Calculated properties

r2SCAN meta-GGA gives an O atom (bonded to 1 In and 2 Ga; 2.88 Å from the defect) at an O vacancy (charge +2; the missing O was bonded to 3 Ga; nearest metals Ga at 2.1 Å, Ga at 2.3 Å, Ga at 2.7 Å, Ga at 2.7 Å and Ga at 3.8 Å) in non-crystalline In-Ga oxide of metal composition In:Ga = 1:5 (remark: not checked against measurements; a learned potential made the glass; without the cell's charged background, about 0.2 eV higher per unit of positive charge; with the core hole its sign may differ) an initial-state contribution to the O 1s binding energy shift from the average over O atoms in the defect-free film of 0.05 eV and an initial-state O 1s core-level binding energy shift relative to the same atom in the defect-free structure of 0.29 eV. r2SCAN meta-GGA gives an O atom (bonded to 4 In; 3.65 Å from the defect) at interstitial H (charge +1; as a hydroxyl; nearest metals In at 2.5 Å, In at 2.5 Å, In at 2.8 Å, In at 3.0 Å and In at 3.1 Å) in non-crystalline In-Ga oxide of metal composition In:Ga = 2:1 (remark: not checked against measurements; a learned potential made the glass; without the cell's charged background, about 0.2 eV higher per unit of positive charge; with the core hole its sign may differ) an initial-state contribution to the O 1s binding energy shift from the average over O atoms in the defect-free film of 0.19 eV and an initial-state O 1s core-level binding energy shift relative to the same atom in the defect-free structure of 0.07 eV.